WSnTeSe3 in C2/m was studied in optB88-vdW (remark: doubtful: the cell and its end members may not have kept one structure), where its energy of mixing from WSnTe4 and WSnSe4 in the Imma structure equals -8.354 meV/atom. Within LDA, WSnTe2Se2 in P-1 (remark: doubtful: it includes the strain energy of another functional's geometry) is found to have an energy of mixing from WSnTe4 and WSnSe4 in the Imma structure of -2.86 meV/atom.